DFT results

C on O's site next to interstitial H in β-Ga2O3 (C2/m) (charge 0, spin 1/2, on the O site with 3 Ga at a mean 1.91 Å, about Cs symmetry, nucleus: Ga with 4 O at 1.83 to 1.87 Å, 3.51 Å from the atom with the most spin, mean of 2 alike) was studied in DFT-HSE06 (remark: this charge is never the stable one; the isotropic part lacks core polarization), where its ⁶⁹Ga isotropic hyperfine coupling equals -7.62 MHz and its anisotropic part (A∥ − a$_{iso}$)/2 of the ⁶⁹Ga hyperfine interaction equals 0.30 MHz.

Within DFT-HSE06, Ge on the N site (Ge$_\text{N}$) in GaN (gallium nitride) (charge +1, spin 1, about C3v symmetry, nucleus: Ga with 4 N at 1.96 Å, 3.31 Å from the atom with the most spin) (remark: the isotropic part lacks core polarization) is found to have a ⁶⁹Ga isotropic hyperfine coupling of -11.2 MHz and an anisotropic part (A∥ − a$_{iso}$)/2 of the ⁶⁹Ga hyperfine interaction of -0.18 MHz.